Within r2SCAN+rVV10, orthorhombic CsCuPuS3 (Cmcm, orthorhombic) is found to have an effective density of states in the valence band at 300 K of 9.9e+19 cm⁻³, a valence-band separation E_v1 − E_v2 within the VBM spin channel of 0.19 eV and a separation of the valence-band edges of the two spin channels of 0.41 eV.

orthorhombic AlCrSe3 (Pnma, orthorhombic) was studied in r2SCAN, where its effective density of states in the valence band at 300 K equals 2.9e+20 cm⁻³, its valence-band separation E_v1 − E_v2 within the VBM spin channel equals 0.00 eV and its separation of the valence-band edges of the two spin channels equals 0.08 eV.

Within r2SCAN, rhombohedral Sb2(PO4)3 (R-3, rhombohedral) is found to have an effective density of states in the valence band at 300 K of 1.3e+21 cm⁻³, a valence-band separation E_v1 − E_v2 within the VBM spin channel of 0.01 eV and a separation of the valence-band edges of the two spin channels of 2.55 eV.

triclinic C13H11Cl2CuN3OS (P-1, triclinic) was studied in r2SCAN+rVV10, where its effective density of states in the valence band at 300 K equals 2.3e+20 cm⁻³, its valence-band separation E_v1 − E_v2 within the VBM spin channel equals 0.10 eV and its separation of the valence-band edges of the two spin channels equals 0.13 eV.

monoclinic Rb2MgPu2S6 (C2/m, monoclinic) was studied in r2SCAN+rVV10, where its effective density of states in the valence band at 300 K equals 9.3e+19 cm⁻³, its valence-band separation E_v1 − E_v2 within the VBM spin channel equals 0.24 eV and its separation of the valence-band edges of the two spin channels equals 0.83 eV.

Within r2SCAN+U, cubic Cs2NaMoF6 (Fm-3m, cubic) is found to have an effective density of states in the valence band at 300 K of 2.7e+21 cm⁻³, a valence-band separation E_v1 − E_v2 within the VBM spin channel of 0.00 eV and a separation of the valence-band edges of the two spin channels of 3.00 eV.

triclinic K2TlTiCl6 (P-1, triclinic) was studied in r2SCAN+U+rVV10, where its effective density of states in the valence band at 300 K equals 3e+20 cm⁻³, its valence-band separation E_v1 − E_v2 within the VBM spin channel equals 1.05 eV and its separation of the valence-band edges of the two spin channels equals 1.11 eV.

Within r2SCAN+rVV10, monoclinic BaPuCl4 (C2/c, monoclinic) is found to have an effective density of states in the valence band at 300 K of 2.3e+21 cm⁻³ and a valence-band separation E_v1 − E_v2 within the VBM spin channel of 0.00 eV.

trigonal CsSrVBr6 (P312, trigonal) was studied in r2SCAN+U+rVV10, where its effective density of states in the valence band at 300 K equals 4.8e+20 cm⁻³, its valence-band separation E_v1 − E_v2 within the VBM spin channel equals 0.05 eV and its separation of the valence-band edges of the two spin channels equals 0.47 eV.

Within r2SCAN+rVV10, C16H24Cl4CuN2 (C2) is found to have an effective density of states in the valence band at 300 K of 4.3e+20 cm⁻³, a valence-band separation E_v1 − E_v2 within the VBM spin channel of 0.64 eV and a separation of the valence-band edges of the two spin channels of 0.39 eV.

Within r2SCAN+U, monoclinic CrP4O11 (P2_1/c, monoclinic) is found to have an effective density of states in the valence band at 300 K of 2e+21 cm⁻³ and a valence-band separation E_v1 − E_v2 within the VBM spin channel of 0.00 eV.

Within r2SCAN, monoclinic Yb(CH3ON)2(HCO2)3 (C2, monoclinic) is found to have an effective density of states in the valence band at 300 K of 2.7e+20 cm⁻³, a valence-band separation E_v1 − E_v2 within the VBM spin channel of 0.02 eV and a separation of the valence-band edges of the two spin channels of 0.08 eV.

orthorhombic Na2CaVO(PO4)2 (Pnma, orthorhombic) was studied in r2SCAN+U, where its effective density of states in the valence band at 300 K equals 9.4e+20 cm⁻³, its valence-band separation E_v1 − E_v2 within the VBM spin channel equals 0.00 eV and its separation of the valence-band edges of the two spin channels equals 1.09 eV.

Within r2SCAN+U, columbite cobalt niobate is found to have an effective density of states in the valence band at 300 K of 1e+20 cm⁻³, a valence-band separation E_v1 − E_v2 within the VBM spin channel of 0.00 eV and a separation of the valence-band edges of the two spin channels of 0.27 eV.

Within r2SCAN+U+rVV10, Na2VBr4 (Cmmm) is found to have an effective density of states in the valence band at 300 K of 9.1e+19 cm⁻³, a valence-band separation E_v1 − E_v2 within the VBM spin channel of 0.13 eV and a separation of the valence-band edges of the two spin channels of 1.70 eV.

Within r2SCAN+rVV10, rhombohedral UHSeS (R3m, rhombohedral) is found to have an effective density of states in the valence band at 300 K of 3.1e+20 cm⁻³, a valence-band separation E_v1 − E_v2 within the VBM spin channel of 0.74 eV and a separation of the valence-band edges of the two spin channels of 0.79 eV.

Cs2TaCl6 (Fm-3m) was studied in r2SCAN+rVV10, where its effective density of states in the valence band at 300 K equals 7.9e+20 cm⁻³.

triclinic Mg3Ti9O20 (P1, triclinic) was studied in r2SCAN+U, where its effective density of states in the valence band at 300 K equals 5.4e+20 cm⁻³, its valence-band separation E_v1 − E_v2 within the VBM spin channel equals 0.04 eV and its separation of the valence-band edges of the two spin channels equals 0.32 eV.

Within r2SCAN+rVV10, triclinic C18H26N4NiO4 (P-1, triclinic) is found to have an effective density of states in the valence band at 300 K of 6.7e+20 cm⁻³, a valence-band separation E_v1 − E_v2 within the VBM spin channel of 0.37 eV and a separation of the valence-band edges of the two spin channels of 0.29 eV.

Dy2NiMnO6 (P21/c) was studied in r2SCAN+U, where its effective density of states in the valence band at 300 K equals 6.7e+19 cm⁻³, its valence-band separation E_v1 − E_v2 within the VBM spin channel equals 0.00 eV and its separation of the valence-band edges of the two spin channels equals 0.41 eV.

monoclinic RbMgUTe3 (P2_1/m, monoclinic) was studied in r2SCAN+rVV10, where its effective density of states in the valence band at 300 K equals 1.5e+20 cm⁻³, its valence-band separation E_v1 − E_v2 within the VBM spin channel equals 0.00 eV and its separation of the valence-band edges of the two spin channels equals 1.62 eV.

trigonal KNaTaCl6 (P-31c, trigonal) was studied in r2SCAN+rVV10, where its effective density of states in the valence band at 300 K equals 1.5e+20 cm⁻³ and its valence-band separation E_v1 − E_v2 within the VBM spin channel equals 0.00 eV.

Na3SmMn3O3(AsO4)3 (P63/m) was studied in r2SCAN+U, where its effective density of states in the valence band at 300 K equals 2.6e+20 cm⁻³, its valence-band separation E_v1 − E_v2 within the VBM spin channel equals 0.00 eV and its separation of the valence-band edges of the two spin channels equals 1.41 eV.

rhombohedral MnO2 (manganese dioxide) (R-3m, rhombohedral) was studied in r2SCAN+U+rVV10, where its effective density of states in the valence band at 300 K equals 1.2e+21 cm⁻³, its valence-band separation E_v1 − E_v2 within the VBM spin channel equals 0.48 eV and its separation of the valence-band edges of the two spin channels equals 0.17 eV.

Within r2SCAN, monoclinic Tl3CuCd2F9 (C2/m, monoclinic) is found to have an effective density of states in the valence band at 300 K of 1.3e+20 cm⁻³, a valence-band separation E_v1 − E_v2 within the VBM spin channel of 0.92 eV and a separation of the valence-band edges of the two spin channels of 0.71 eV.

tetragonal NaGdMo2O8 (I-4, tetragonal) was studied in r2SCAN, where its effective density of states in the valence band at 300 K equals 2.5e+20 cm⁻³, its valence-band separation E_v1 − E_v2 within the VBM spin channel equals 0.00 eV and its separation of the valence-band edges of the two spin channels equals 0.03 eV.

Within r2SCAN, tetragonal Cs2RhF6 (I4/mmm, tetragonal) is found to have an effective density of states in the valence band at 300 K of 2.8e+21 cm⁻³, a valence-band separation E_v1 − E_v2 within the VBM spin channel of 0.00 eV and a separation of the valence-band edges of the two spin channels of 0.27 eV.

Within r2SCAN, HgPuV2O8 (C2/m) is found to have an effective density of states in the valence band at 300 K of 1.1e+21 cm⁻³, a valence-band separation E_v1 − E_v2 within the VBM spin channel of 0.04 eV and a separation of the valence-band edges of the two spin channels of 1.08 eV.

hexagonal K3CmSi2O7 (P6_3/mmc, hexagonal) was studied in r2SCAN, where its effective density of states in the valence band at 300 K equals 5.2e+20 cm⁻³, its valence-band separation E_v1 − E_v2 within the VBM spin channel equals 0.00 eV and its separation of the valence-band edges of the two spin channels equals 0.90 eV.

cubic LiSr4Mo3O12 (Im-3m, cubic) was studied in r2SCAN+U, where its effective density of states in the valence band at 300 K equals 4.2e+20 cm⁻³, its valence-band separation E_v1 − E_v2 within the VBM spin channel equals 0.00 eV and its separation of the valence-band edges of the two spin channels equals 1.46 eV.

rhombohedral MgMnO3 (R-3, rhombohedral) was studied in r2SCAN+U, where its effective density of states in the valence band at 300 K equals 5e+20 cm⁻³, its valence-band separation E_v1 − E_v2 within the VBM spin channel equals 0.11 eV and its separation of the valence-band edges of the two spin channels equals 0.41 eV.

monoclinic Tl3YNp2Se6 (C2/m, monoclinic) was studied in r2SCAN+rVV10, where its effective density of states in the valence band at 300 K equals 3.9e+19 cm⁻³, its valence-band separation E_v1 − E_v2 within the VBM spin channel equals 0.00 eV and its separation of the valence-band edges of the two spin channels equals 0.68 eV.